Computed values

[PET-OMAD-S (machine-learned potential)] MgHg2ZnTe4 (space group Pmm2): formation energy from the elements = -0.4 eV per atom
[PET-OMat-S (machine-learned potential)] Sn₂InAu₄Sb (space group Pmm2): formation energy from the elements = -0.2 eV per atom